Task: estimate the WC result for Y4RuNi3 (I4/mmm) (I4/mmm order with 50% unlike pairs).
Answer: density of states N(E) averaged over approximately E<sub>F</sub> ± 0.4 eV 0.627 states/eV per atom

Q: What does HSE06 give for Sc<sub>7</sub>Ni<sub>2</sub>Te<sub>2</sub> (Imm2, #44) (under uniaxial strain of +3% in the [100] direction)?
A: The density of states N(E) averaged over approximately E<sub>F</sub> ± 0.4 eV is 0.602 states/eV per atom, the energy relative to the unstrained structure is 6.099 meV/atom and the uniaxial normal stress (compression negative) is 2.897 GPa.

Q: What does PBEsol give for In<sub>2</sub>GaAs<sub>3</sub> (C2/m, #12) (cell parameters taken from In<sub>2</sub>GaSb<sub>3</sub>)?
A: The density of states N(E) averaged over approximately E<sub>F</sub> ± 0.4 eV is 0.423 states/eV per atom.

Task: estimate the HSE06+D3(BJ) result for AgSb2Cl12 (P-1).
Answer: density of states N(E) averaged over approximately E<sub>F</sub> ± 0.4 eV 0.178 states/eV per atom

Task: estimate the PBEsol result for VCo<sub>5</sub>Ga<sub>6</sub> (Immm, #71) ((010) in-plane biaxial strain of +1%).
Answer: density of states N(E) averaged over approximately E<sub>F</sub> ± 0.4 eV 0.662 states/eV per atom, spin polarization ratio near the Fermi energy 5.71 %, maximum site-projected spin moment 1.522 μ_B, energy relative to the unstrained structure 1.185 meV/atom and mean in-plane stress σ<sub>∥</sub> (positive = tensile) 1.727 GPa

Task: estimate the PBEsol result for FeCo2NiPd (P-1) (P-1 order with 80% unlike pairs).
Answer: density of states N(E) averaged over approximately E<sub>F</sub> ± 0.4 eV 1.062 states/eV per atom, spin polarization ratio near the Fermi energy -55.75 % and maximum site-projected spin moment 2.595 μ_B

Q: What does r2SCAN give for Sr<sub>12</sub>Ag<sub>2</sub>InGa (Cmmm, #65)?
A: The density of states N(E) averaged over approximately E<sub>F</sub> ± 0.4 eV is 0.891 states/eV per atom.

Task: estimate the PBEsol result for MoSn<sub>4</sub> (I-42m, #121).
Answer: density of states N(E) averaged over approximately E<sub>F</sub> ± 0.4 eV 0.592 states/eV per atom

Task: estimate the mBEEF result for Y<sub>3</sub>Pd<sub>2</sub>Sn<sub>7</sub> (R-3m, #166).
Answer: density of states N(E) averaged over approximately E<sub>F</sub> ± 0.4 eV 0.565 states/eV per atom

Task: estimate the BEEF-vdW result for Al<sub>3</sub>Ga<sub>4</sub>N<sub>4</sub>P<sub>3</sub> (Imm2, #44) (+4.5% [010] uniaxial strain, lateral dimensions fixed).
Answer: density of states N(E) averaged over approximately E<sub>F</sub> ± 0.4 eV 0.043 states/eV per atom

Q: What does r2SCAN give for Y<sub>5</sub>Nb<sub>2</sub>O<sub>12</sub> (C2/m, #12) ((001) plane strained biaxially by +2%, remaining dimensions unchanged)?
A: The density of states N(E) averaged over approximately E<sub>F</sub> ± 0.4 eV is 0.092 states/eV per atom and the mean in-plane stress σ<sub>∥</sub> (positive = tensile) is 7.102 GPa.

Task: estimate the PBEsol result for MnZn (P4/mmm) (spins parallel).
Answer: density of states N(E) averaged over approximately E<sub>F</sub> ± 0.4 eV 0.758 states/eV per atom, spin polarization ratio near the Fermi energy -36.22 % and maximum site-projected spin moment 2.799 μ_B
As measured, Mn0.50Zn0.50 (alloy, β1, CsCl type, Pm-3m) has an ordered moment of 3.4 μB (for Mn, canted, total Mn moment, neutron diffraction).

Task: estimate the LDA result for U2Fe3Sn (P63/mmc) (remark: doubtful).
Answer: density of states N(E) averaged over approximately E<sub>F</sub> ± 0.4 eV 1.922 states/eV per atom, spin polarization ratio near the Fermi energy -17.55 % and maximum site-projected spin moment 0.970 μ_B

Q: What does v2-sregTM give for Si<sub>6</sub>C<sub>5</sub>Sn (P3m1, #156)?
A: The density of states N(E) averaged over approximately E<sub>F</sub> ± 0.4 eV is 0.237 states/eV per atom.

Task: estimate the rev-vdW-DF2 result for Nb<sub>2</sub>VSnSe<sub>8</sub> (P3m1, #156).
Answer: density of states N(E) averaged over approximately E<sub>F</sub> ± 0.4 eV 0.551 states/eV per atom, spin polarization ratio near the Fermi energy 25.76 % and maximum site-projected spin moment 1.215 μ_B

Q: What does PBEsol give for Mn<sub>4</sub>GaAl<sub>3</sub> (Pmmm, #47) (↑↓↑↓ spin stacking of (100) planes)?
A: The density of states N(E) averaged over approximately E<sub>F</sub> ± 0.4 eV is 0.587 states/eV per atom, the maximum site-projected spin moment is 2.275 μ_B and the energy difference ΔE with respect to the ferromagnetically initialised state is 4.69 meV per Mn atom.